Task: estimate the binary-encounter-Bethe (BEB) theory on Hartree-Fock orbitals with an ωB97M-V threshold result for gaseous MoSF (name: fluorosulfidomolybdenum) (remark: not checked against measurements; Hartree-Fock's electronic state may differ from DFT's).
Answer: maximum total electron-impact ionization cross section 8.84 Å² and incident electron energy at maximum ionization cross section 76 eV

Task: estimate the binary-encounter-Bethe (BEB) theory on Hartree-Fock orbitals with an ωB97M-V threshold result for gaseous NEt2 (name: diethylaminyl radical).
Answer: maximum total electron-impact ionization cross section 12.5 Å²

Task: estimate the binary-encounter-Bethe (BEB) theory on Hartree-Fock orbitals with an ωB97M-V threshold result for gaseous CHCl (name: chloromethylene) (remark: a ground state's spin is unsure).
Answer: maximum total electron-impact ionization cross section 5.49 Å²

Task: estimate the binary-encounter-Bethe (BEB) theory on Hartree-Fock orbitals with an ωB97M-V threshold result for gaseous Zn(iBu) (name: isobutylzinc) (remark: not checked against measurements).
Answer: maximum total electron-impact ionization cross section 14.1 Å² and incident electron energy at maximum ionization cross section 72 eV

Q: What does binary-encounter-Bethe (BEB) theory on Hartree-Fock orbitals with an ωB97M-V threshold give for gaseous IO2 (name: iodine dioxide) (remark: not checked against measurements; its ionization threshold is unsure)?
A: The maximum total electron-impact ionization cross section is 6.59 Å² and the incident electron energy at maximum ionization cross section is 86 eV.

Task: estimate the binary-encounter-Bethe (BEB) theory on Hartree-Fock orbitals with an ωB97M-V threshold result for gaseous InMe2(hfac) (name: (hexafluoroacetylacetonato)dimethylindium) (remark: not checked against measurements).
Answer: maximum total electron-impact ionization cross section 24.0 Å² and incident electron energy at maximum ionization cross section 100 eV

Task: estimate the binary-encounter-Bethe (BEB) theory on Hartree-Fock orbitals with an ωB97M-V threshold result for gaseous RuH(CO)4 (name: tetracarbonylhydridoruthenium) (remark: not checked against measurements; Hartree-Fock's electronic state may differ from DFT's).
Answer: maximum total electron-impact ionization cross section 14.9 Å² and incident electron energy at maximum ionization cross section 94 eV

Q: What does binary-encounter-Bethe (BEB) theory on Hartree-Fock orbitals with an ωB97M-V threshold give for gaseous InMeBr (name: bromo(methyl)indium) (remark: not checked against measurements)?
A: The maximum total electron-impact ionization cross section is 11.4 Å² and the incident electron energy at maximum ionization cross section is 66 eV.

Task: estimate the binary-encounter-Bethe (BEB) theory on Hartree-Fock orbitals with an ωB97M-V threshold result for gaseous SrI (name: strontium monoiodide) (remark: not checked against measurements).
Answer: maximum total electron-impact ionization cross section 12.0 Å² and incident electron energy at maximum ionization cross section 38 eV

Task: estimate the binary-encounter-Bethe (BEB) theory on Hartree-Fock orbitals with an ωB97M-V threshold result for gaseous CF3C≡CH (name: 3,3,3-trifluoropropyne).
Answer: maximum total electron-impact ionization cross section 7.63 Å²

Task: estimate the binary-encounter-Bethe (BEB) theory on Hartree-Fock orbitals with an ωB97M-V threshold result for gaseous ZrFCl (name: chlorofluorozirconium) (remark: not checked against measurements; its ionization threshold is unsure; Hartree-Fock's electronic state may differ from DFT's).
Answer: maximum total electron-impact ionization cross section 8.66 Å² and incident electron energy at maximum ionization cross section 73 eV

Q: What does binary-encounter-Bethe (BEB) theory on Hartree-Fock orbitals with an ωB97M-V threshold give for gaseous V(iPr)Cl3 (name: trichloro(isopropyl)vanadium) (remark: not checked against measurements; Hartree-Fock's electronic state may differ from DFT's)?
A: The maximum total electron-impact ionization cross section is 20.2 Å² and the incident electron energy at maximum ionization cross section is 74 eV.

Task: estimate the binary-encounter-Bethe (BEB) theory on Hartree-Fock orbitals with an ωB97M-V threshold result for gaseous WCl5(NHMe) (name: pentachloro(methylamido)tungsten) (remark: not checked against measurements; Hartree-Fock's electronic state may differ from DFT's).
Answer: maximum total electron-impact ionization cross section 23.6 Å² and incident electron energy at maximum ionization cross section 74 eV

Task: estimate the binary-encounter-Bethe (BEB) theory on Hartree-Fock orbitals with an ωB97M-V threshold result for gaseous ZrCp2Me (name: bis(cyclopentadienyl)(methyl)zirconium) (remark: not checked against measurements; Hartree-Fock's electronic state may differ from DFT's).
Answer: maximum total electron-impact ionization cross section 29.8 Å² and incident electron energy at maximum ionization cross section 71 eV

Q: What does binary-encounter-Bethe (BEB) theory on Hartree-Fock orbitals with an ωB97M-V threshold give for gaseous SnF3(OH) (name: trifluoro(hydroxo)tin) (remark: not checked against measurements)?
A: The maximum total electron-impact ionization cross section is 7.07 Å² and the incident electron energy at maximum ionization cross section is 111 eV.

Task: estimate the binary-encounter-Bethe (BEB) theory on Hartree-Fock orbitals with an ωB97M-V threshold result for gaseous ReCl4 (name: rhenium tetrachloride) (remark: not checked against measurements; Hartree-Fock's electronic state may differ from DFT's).
Answer: maximum total electron-impact ionization cross section 15.8 Å² and incident electron energy at maximum ionization cross section 74 eV

Task: estimate the binary-encounter-Bethe (BEB) theory on Hartree-Fock orbitals with an ωB97M-V threshold result for gaseous CuH(vtms) (name: hydrido(vinyltrimethylsilane)copper) (remark: not checked against measurements; its ionization threshold is unsure; Hartree-Fock's electronic state may differ from DFT's).
Answer: maximum total electron-impact ionization cross section 18.5 Å² and incident electron energy at maximum ionization cross section 82 eV

Q: What does binary-encounter-Bethe (BEB) theory on Hartree-Fock orbitals with an ωB97M-V threshold give for gaseous B(NH2) (name: amidoboron) (remark: not checked against measurements)?
A: The maximum total electron-impact ionization cross section is 4.62 Å² and the incident electron energy at maximum ionization cross section is 69 eV.

Task: estimate the binary-encounter-Bethe (BEB) theory on Hartree-Fock orbitals with an ωB97M-V threshold result for gaseous W(CO)4(OH2) (name: aquatetracarbonyltungsten) (remark: not checked against measurements; Hartree-Fock's electronic state may differ from DFT's).
Answer: maximum total electron-impact ionization cross section 18.9 Å² and incident electron energy at maximum ionization cross section 84 eV

Task: estimate the binary-encounter-Bethe (BEB) theory on Hartree-Fock orbitals with an ωB97M-V threshold result for gaseous BMe2Br (name: bromodimethylborane) (remark: not checked against measurements).
Answer: maximum total electron-impact ionization cross section 11.5 Å² and incident electron energy at maximum ionization cross section 69 eV

Task: estimate the binary-encounter-Bethe (BEB) theory on Hartree-Fock orbitals with an ωB97M-V threshold result for gaseous SeCl4 (name: selenium tetrachloride) (remark: not checked against measurements).
Answer: maximum total electron-impact ionization cross section 15.5 Å² and incident electron energy at maximum ionization cross section 70 eV

Task: estimate the binary-encounter-Bethe (BEB) theory on Hartree-Fock orbitals with an ωB97M-V threshold result for gaseous SiF2(NMe2) (name: (dimethylamido)difluorosilicon) (remark: not checked against measurements).
Answer: maximum total electron-impact ionization cross section 11.4 Å² and incident electron energy at maximum ionization cross section 88 eV

Q: What does binary-encounter-Bethe (BEB) theory on Hartree-Fock orbitals with an ωB97M-V threshold give for gaseous PH(OH) (name: hydrido(hydroxo)phosphorus) (remark: not checked against measurements)?
A: The maximum total electron-impact ionization cross section is 5.62 Å² and the incident electron energy at maximum ionization cross section is 72 eV.

Q: What does binary-encounter-Bethe (BEB) theory on Hartree-Fock orbitals with an ωB97M-V threshold give for gaseous Au(PMe3) (name: (trimethylphosphine)gold) (remark: not checked against measurements; Hartree-Fock's electronic state may differ from DFT's)?
A: The maximum total electron-impact ionization cross section is 18.4 Å² and the incident electron energy at maximum ionization cross section is 70 eV.